## amorphous In-Zn mixed oxide with a molar In-to-Zn ratio of 1:5, Zn atom (bonded to 4 O; 3.80 Å from the defect) at an O vacancy holding one H (charge +1; as H on metal; the missing O was bonded to 4 Zn; nearest metals Zn at 2.0 Å, Zn at 2.1 Å, Zn at 2.2 Å, Zn at 2.6 Å and Zn at 3.6 Å)
LAK on r²SCAN geometries results
remark: such values missed their lab check; a learned potential made the glass; includes a lasting rearrangement of the glass
C_Q (e²qQ/h) of ⁶⁷Zn: 15.8 MHz

## amorphous In-Ga-Zn oxide (In:Ga:Zn = 2:1:2), Zn atom (bonded to 4 O; 2.83 Å from the defect) at interstitial H (charge -1; as H on metal; nearest metals Zn at 1.6 Å, In at 2.0 Å, Zn at 2.8 Å, Zn at 3.5 Å and Zn at 3.6 Å)
LAK on r²SCAN geometries results
remark: such values missed their lab check; a learned potential made the glass; usually not the lowest form at this charge
C_Q (e²qQ/h) of ⁶⁷Zn: 38.4 MHz